First-principles data

Q: What does HISS give for cubic InNbRu2 (Fm-3m) (lattice parameters set to HfRu2In values) (remark: doubtful)?
A: The calculated smallest direct gap is 1.046 eV.

Task: estimate the HISS result for ZnSc2SnN4 (I-4) (on the lattice of ZnAl2SnN4).
Answer: calculated smallest direct gap 4.910 eV

Q: What does hybrid DFT (HSE06) give for triclinic Br3Cl3CsGeSc (P1) (lattice parameters set to RbScGeBr3Cl3 values)?
A: The calculated smallest direct gap is 4.027 eV.

Task: estimate the hybrid DFT (HSE06) result for BeMg3Te4 (Cm) (-1% uniaxial strain along [010]).
Answer: calculated smallest direct gap 3.085 eV

Task: estimate the B3PW91 result for AlRhF6 (R-3) (+3% uniaxial strain along [1-100], other dimensions held).
Answer: calculated smallest direct gap 4.410 eV

Task: estimate the HISS result for rhombohedral CdMgSe3Zn (R3m).
Answer: calculated smallest direct gap 2.530 eV

Q: What does PBEsol0 give for In8P3As4Sb (Pm)?
A: The calculated smallest direct gap is 1.043 eV.

Task: estimate the DFT (r2SCAN) result for CuAu-ordered Ga0.5Al0.5As (P-4m2).
Answer: calculated smallest direct gap 1.536 eV